Computed values

Formula  Symmetry  Case  Functional  Result
ZrCdGa2  P4/mmm  -  BEEF-vdW  density of states within about 0.2 eV of the Fermi energy 0.316 states/eV per atom
Ir2Ni  Immm  -  BEEF-vdW  density of states within about 0.2 eV of the Fermi energy 1.230 states/eV per atom; Fermi velocity averaged over the Fermi surface 3.324 10⁵ m/s
TaNiSi  F-43m  -2% biaxial strain in the (001) plane  WC  density of states within about 0.2 eV of the Fermi energy 0.723 states/eV per atom; Fermi velocity averaged over the Fermi surface 3.872 10⁵ m/s
WPtCu  P4/nmm  +1% (110) biaxial strain  HSE  density of states within about 0.2 eV of the Fermi energy 0.336 states/eV per atom; E_strained − E_unstrained 2.254 meV atom⁻¹; average in-plane stress (σxx + σyy)/2 (tensile > 0) 2.496 GPa